DFT results

With GGA-PBE, we obtain for ordered Sc₀.₂₅In₀.₇₅N (space group Pm-3m, No. 221) (remark: without LO-TO splitting) a top zone-centre optical mode of 471 cm-1.
Calculations on ordered CuCl₀.₅Br₀.₅ (space group P3m1, No. 156) with SevenNet-l3i5 (machine-learned potential) (remark: without LO-TO splitting) yield a top zone-centre optical mode of 215 cm-1.
Calculations on zirconium tungsten sulfide (ZrWS₄) (space group P-6m2, No. 187) with GFN1-xTB (tight binding) (remark: doubtful: it relaxed to a cell whose proportions differ from the given one's by over 8%; without LO-TO splitting) yield a top zone-centre optical mode of 391 cm-1.
With PBE+rVV10L, we obtain for 1T-HfSe2 (space group P-3m1) (remark: without LO-TO splitting) a top zone-centre optical mode of 215 cm-1.
Calculations on ordered Ge₀.₁₂₅Si₀.₈₇₅ (space group Amm2, No. 38) (at 6 GPa) with GFN1-xTB (tight binding) (remark: without LO-TO splitting) yield a top zone-centre optical mode of 492 cm-1.
Calculations on AlBNP (space group P-6m2, No. 187) (with the lattice vectors of AlBNAs) with PBE+D3(BJ) (remark: without LO-TO splitting) yield a top zone-centre optical mode of 914 cm-1.
With rev-vdW-DF2, we obtain for a sheet of WAsBr (+0.5% biaxial strain in its plane) (remark: without LO-TO splitting) a top zone-centre optical mode of 271 cm-1.
With MACE-MPA-0 (machine-learned potential), we obtain for lanthanum cadmium sulfide (La₂CdS₄) (space group Fd-3m, No. 227) (remark: without LO-TO splitting) a top zone-centre optical mode of 293 cm-1.